DFT results

r²SCAN predicts that Hg2ZnO2(SeO4) in #2 has a NN Se–O separation of 1.63 Å, a NN Hg–O separation of 2.02 Å and a NN Zn–O separation of 2.07 Å.

r²SCAN gives Ag2H2P2O7 in #70 a NN H–O separation of 1.19 Å, a NN P–O separation of 1.51 Å and a NN Ag–O separation of 2.44 Å.

r²SCAN predicts that Zr6Co16Si7 in #225 has a NN Co–Si separation of 2.33 Å and a NN Zr–Co separation of 2.74 Å.

r²SCAN predicts that Ca2Cu4Ga3Sn in #115 has a NN Cu–Ga separation of 2.41 Å, a NN Cu–Sn separation of 2.59 Å and a NN Ca–Cu separation of 3.21 Å.

r²SCAN predicts that half-Heusler ZrPdSn has a NN Pd–Sn separation of 2.75 Å and a NN Zr–Pd separation of 2.75 Å.

r²SCAN predicts that Fe2Pd6Ag in #12 has a first-neighbor distance r(Fe–Fe) of 2.53 Å, a NN Fe–Pd separation of 2.60 Å and a NN Pd–Ag separation of 2.78 Å.

r²SCAN predicts that CaNi4Cu8 in #139 has a first-neighbor distance r(Ni–Ni) of 2.36 Å, a NN Ni–Cu separation of 2.39 Å, a first-neighbor distance r(Cu–Cu) of 2.45 Å and a NN Ca–Cu separation of 2.92 Å.

r2SCAN+rVV10 gives Sn4Sb3Te in #65 a NN Sn–Sb separation of 3.02 Å and a NN Sn–Te separation of 3.12 Å.

r²SCAN predicts that Co5GaAl2B2 in #127 has a NN Co–B separation of 1.99 Å, a NN Co–Ga separation of 2.39 Å and a NN Al–B separation of 2.41 Å.

r2SCAN+rVV10 gives GdInI in #164 a first-neighbor distance r(In–In) of 2.77 Å, a NN Gd–In separation of 3.10 Å and a NN Gd–I separation of 3.21 Å.

r²SCAN gives NaAl(CN2)2 in #60 a NN C–N separation of 1.20 Å, a NN Al–N separation of 2.00 Å and a NN Na–N separation of 2.42 Å.

r²SCAN gives CsCl-type YMg a NN Y–Mg separation of 3.30 Å.